First-principles data

r2SCAN meta-GGA gives trigonal F9Li2Rb3Sc (space group P-3m1, #164) a volume of 14 Å^3/atom.
r2SCAN+U predicts that rhombohedral Cl6RbTl2U (space group R3, #146) has an average Bader charge of Rb of 0.88 e, an average Bader charge of Tl of 0.77 e, an average Bader charge of U of 2.14 e and an average Bader charge of Cl of -0.76 e.
r2SCAN meta-GGA predicts that monoclinic K2O6OsRb3 (space group C2/m, #12) has an energy above hull (E_hull) of 0.0 meV per atom, a cohesive energy per atom of 3.93 eV/atom, a D_calc of 4.84 g cm⁻³ and an E_form (SOC) of -1.511 eV/atom.
r2SCAN meta-GGA predicts that hexagonal La(OH)3 (space group P63/m) has a Pugh's ratio B/G of 3.17, a speed of longitudinal sound waves of 4.52 km/s, a sound velocity vT (shear mode) of 2.13 km/s, a Debye velocity of 2.40 km/s, a θD of 329 K and a κL,min of 1.0 W/(m K).
r2SCAN meta-GGA predicts that monoclinic AuBa5 (space group Cm, #8) has an Au magnetic moment of 0.08 Bohr magnetons.
r2SCAN meta-GGA gives tetragonal La2MgOSc (space group P4/mmm, #123) a volume of 24 Å^3/atom.
r2SCAN meta-GGA predicts that rhombohedral AgAu2RhSc4 (space group R-3m, #166) has a spectral extent of optical hyperbolicity of 0.00 eV and a mean ε2 over 800–2500 nm (interband only, no Drude term) of 20.
r2SCAN meta-GGA gives monoclinic MoO9Te2Th (space group C2/c, #15) an energy above hull (E_hull) of 0.0 meV per atom, a cohesive energy per atom of 5.34 eV/atom, a D_calc of 6.19 g cm⁻³ and an E_form (SOC) of -2.126 eV/atom.
r2SCAN meta-GGA gives tetragonal Fe3GaNi12 (space group P4/mmm, #123) an E_f of -0.2 eV/atom.
r2SCAN meta-GGA gives rhombohedral B4Ga3LaO12 (space group R32, #155) an elastic constant C11 of 341 GPa, an elastic constant C12 of 212 GPa, an elastic constant C13 of 112 GPa, an elastic constant C33 of 222 GPa, an elastic constant C44 of 55.9 GPa and an elastic constant C14 of 15.9 GPa.
r2SCAN meta-GGA predicts that monoclinic Au2Cu4Sr3 (space group C2/m, #12) has a density of states at the Fermi level with spin-orbit coupling of 0.36 per eV per atom.
r2SCAN meta-GGA gives monoclinic AsFeTe (space group P21, #4) a Te 5s electron count per atom (filled states) of 1.8, a Te 5s-band center vs. VBM (occupied states) of -11.80 eV, a Te 5p electron count per atom (filled states) of 4.0 and a Te 5p-band center vs. VBM (occupied states) of -3.78 eV.
r2SCAN meta-GGA gives monoclinic BaGd2O10Si3 (space group P21/m, #11) a Si 3p electron count per atom (filled states) of 0.9, a Si 3p-band center vs. VBM (occupied states) of -3.96 eV, an O 2p electron count per atom (filled states) of 5.1 and an O 2p-band center vs. VBM (occupied states) of -2.27 eV.
r2SCAN meta-GGA gives cubic AgCu2Sn (space group Fm-3m, #225) an E_f of 0.1 eV/atom.
r2SCAN meta-GGA gives rhombohedral Ag3Cd3Y2 (space group R3m, #160) an ε2 at 0.5 eV excluding the intraband (Drude) term of 52, an ε2 at 0.75 eV excluding the intraband (Drude) term of 40, an ε2 at 1 eV excluding the intraband (Drude) term of 27, an ε2 at 1.25 eV excluding the intraband (Drude) term of 21, an ε2 at 1.5 eV excluding the intraband (Drude) term of 16 and an ε2 at 2 eV excluding the intraband (Drude) term of 8.2.
r2SCAN+U predicts that tetragonal Bi2FeO6Zn (space group P4mm, #99) has a magnetic moment per atom of 0.0 μB/atom.
r2SCAN+rVV10 predicts that monoclinic F2FeN2 (space group C2/m, #12) has a zz component of the F electric-field-gradient tensor in its principal axis system of -4.96 ×10²¹ V/m² and an EFG asymmetry parameter η at the F site of 0.31.
r2SCAN shifted to the HSE06 gap predicts that rhombohedral AgCl6Ru (space group R-3, #148) has a refractive index extrapolated to infinite wavelength of 3.21, an ε∞ of 10.3, a real part of the complex refractive index at 589 nm of 2.07, a Δn (long-wavelength limit) of 0.268, a Δn at 589 nm of 0.499 and an energy at which direct absorption first reaches 1 per micrometre of 1.06 eV.
r2SCAN meta-GGA predicts that orthorhombic CrMnSc (space group Amm2, #38) has a free-carrier plasma frequency of 1.04 eV, a vF,rms of 0.99 ×10⁵ m/s, a figure of merit ρ0λ of 48.7 ×10⁻¹⁶ Ω m², a lowest plasma frequency ωp of 1.01 eV, a largest principal value of ωp of 1.11 eV and a ρλ product along the best axis of 46.7 ×10⁻¹⁶ Ω m².
r2SCAN meta-GGA predicts that monoclinic F13Hf2Rb5 (space group C2/m, #12) has an average volume of rubidium atoms by Bader partitioning of 25.8 Å³, an average volume of hafnium atoms by Bader partitioning of 9.8 Å³ and an average volume of fluorine atoms by Bader partitioning of 16.1 Å³.
r2SCAN meta-GGA gives tetragonal In2LaZr (space group P4/mmm, #123) a DOS at the Fermi level of 0.77 per eV per atom.
r2SCAN meta-GGA predicts that orthorhombic SSc3Se2 (space group Immm, #71) has a visible light transmittance of a 10 nm film of 66 %, a spectral extent of optical hyperbolicity of 0.19 eV and a mean ε2 over 800–2500 nm (interband only, no Drude term) of 17.
r2SCAN meta-GGA gives Ba3Ga2N4 (space group C2/c) a zz component of the Ga electric-field-gradient tensor in its principal axis system of -2.17 ×10²¹ V/m², an EFG asymmetry parameter η at the Ga site of 0.82, an abs(CQ) for Ga of 8.99 MHz and a highest ν_NQR(Ga) of 4.97 MHz.
r2SCAN meta-GGA predicts that tetragonal AlAsNi4Pd (space group P4/mmm, #123) has an elastic constant C11 of 274 GPa, an elastic constant C12 of 138 GPa, an elastic constant C13 of 142 GPa, an elastic constant C33 of 282 GPa, an elastic constant C44 of 108 GPa and an elastic constant C66 of 96.0 GPa.
r2SCAN+rVV10 predicts that monoclinic Po5Rb2 (space group C2/m, #12) has a reflectivity (450 nm) of 46 %, a reflectivity (550 nm) of 44 %, a reflectivity (633 nm) of 43 % and a reflectivity (650 nm) of 44 %.
HSE06 hybrid DFT predicts that Cs2KInSb2 (space group Ibam) has a calculated band gap of 1.5 eV.
r2SCAN+U+rVV10 predicts that trigonal Br6CoHf (space group P-31c, #163) has an energy above hull (E_hull) of 0.0 meV per atom, a D_calc of 5.19 g cm⁻³ and an E_form (SOC) of -1.237 eV/atom.
r2SCAN shifted to the HSE06 gap gives monoclinic O9Os3Y (space group P21/m, #11) a b-axis refractive index at 589 nm of 4.45, a n at 589 nm along the indicatrix axis 30° from the crystallographic c axis of 3.50 and an index of refraction at 34° to the a-axis for a wavelength of 589 nm of 5.54.
r2SCAN+U+rVV10 shifted to the HSE06 gap predicts that orthorhombic Br2ClITi2 (space group Pmn21, #31) has a calculated onset energy in excess of the band gap Eg of 0.19 eV, an energy at which direct absorption first reaches 10 per micrometre of 3.76 eV, an α_dir(589 nm) of 0.00 per μm and an ideal solar cell efficiency η (thickness L = 0.5 μm, direct absorption) of 6.3 %.
r2SCAN meta-GGA predicts that monoclinic BaF6MgRb2 (space group P21/c, #14) has an E(VB) − E(VB−1) of 0.00 eV.
r2SCAN+U gives tetragonal Co2K2Na4O5 (space group P42/mnm, #136) an average Bader charge of K of 0.79 e, an average Bader charge of Na of 0.86 e, an average Bader charge of Co of 0.99 e and an average Bader charge of O of -1.40 e.
r2SCAN meta-GGA predicts that tetragonal In2Ni9Sn (space group P4/mmm, #123) has a Sn 5s electron count per atom (filled states) of 1.5, a mean energy of the filled tin 5s states measured from the Fermi level of -8.51 eV, a Sn 5p electron count per atom (filled states) of 2.9 and a mean energy of the filled tin 5p states measured from the Fermi level of -4.56 eV.